Calculated properties

We ran PBE0-D3(BJ) on gaseous Ga(mmp)3 (mmp: 1-methoxy-2-methyl-2-propoxo) and found that its smallest Ga-O interatomic distance, central atom to ligand is 1.797 Å, its longest Ga–O distance from central atom to ligand is 2.960 Å, its q(Ga) of the central atom, IAO is 1.10 e and its q_Bader(Ga), central atom is 1.98 e.